Crystal & System & Theory & Remark & P 2p BE shift referenced to the phosphorus-on-germanium defect with charge +1 [eV] \\
\hline
alpha-quartz germanium(IV) oxide & phosphorus–vacancy complex ($\mathrm{P_{Ge}}$–$\mathrm{V_{Ge}}$), charge -3, atom: P with 4 O at 1.47 to 1.60 Å, part of the defect & PBEsol ΔSCF on r²SCAN geometries & such values missed their lab check, which had only other elements & -3.54 \\